Within PBEsol+D3(BJ)-ATM, Al1 Cl8 Cu2 Sc1 (space group C2, #5) is found to have a formation energy of -1.39 eV/atom. Within r2SCAN meta-GGA, Al1 Au2 (space group Cmc21, #36) is found to have a density of states within about 0.2 eV of the Fermi level of 0.259 states/eV per atom, a Drude plasma energy (mean over directions) of 6.763 eV and a resistivity times mean free path, ρλ (mean over directions) of 11.83 10⁻¹⁶ Ω m².